{"compound": "alpha-cristobalite SiO₂ (101) surface, single silanol coverage 4.9 /nm²", "system": "reaction Hf-O-H* + TiCl4 → Hf-O-TiCl3* + HCl (next cycle's ligand exchange; following O-H* + HfCl4 → O-HfCl3* + HCl and then O-HfCl3* + H2O → O-HfCl2(OH)* + HCl and then O-HfCl2(OH)* + H2O → O-HfCl(OH)2* + HCl and then O-HfCl(OH)2* + H2O → O-Hf(OH)3* + HCl; the grafted Hf is bonded to one O and one OH of the surface), 1.63 nm² cell", "method": "r2SCAN+rVV10", "remark": "other bonds change too", "transition-state interatomic distance of the H–Cl bond made in the reaction [angstrom]": 1.38, "transition-state interatomic distance of the Ti–O bond made in the reaction [angstrom]": 1.88, "transition-state interatomic distance of the O–H bond broken in the reaction [angstrom]": 1.52, "transition-state interatomic distance of the Ti–Cl bond broken in the reaction [angstrom]": 2.64, "minimum possible magnitude of the imaginary frequency at the saddle point [cm⁻¹]": 334}
{"compound": "hydroxylated monoclinic ZrO2(-111), with 4.5 bridging OH per nm², carrying the product of MoCl5 → MoCl4* + Cl*", "system": "reaction MoCl4* + H2 → MoHCl3* + HCl, 1.33 nm² cell", "method": "r2SCAN+rVV10", "remark": "an unconfirmed saddle; the precursor's own reaction is doubtful; the reference surface relaxed to a lower form", "dTS(H–Cl) of the bond formed in the reaction [angstrom]": 1.59, "dTS(Mo–H) of the bond formed in the reaction [angstrom]": 1.85, "interatomic H–H distance at the TS for a bond that breaks [angstrom]": 0.91, "Zr–Cl separation at the saddle point for the bond that breaks [angstrom]": 2.75, "Mo–Cl separation at the saddle point for the bond that breaks [angstrom]": 3.86, "lower bound on the saddle-point imaginary frequency [cm⁻¹]": 103}